Calculated properties

## Th4SnO6 [I4/mmm], partner: Au(111)
PBEsol results
work of adhesion to Au(111) (PBEsol): 1.49 J/m²